Computed values

| Compound | Space group | Functional | Remark | Energy of mixing from CsBiSe2 and CsBiS2 in the R3m structure [meV/atom] |
|---|---|---|---|---|
| CsBiSeS | Cm | OFR2 | doubtful: it includes the strain energy of another functional's geometry | 5.675 |